First-principles data

| crystal | method | remark | energy of the singlet relative to the triplet [kJ/mol] |
|---|---|---|---|
| gaseous MoClF3 | r2SCAN-D4//ωB97X-D3(BJ) | the singlet is spin-contaminated, so the true gap may be twice this | 46.5 |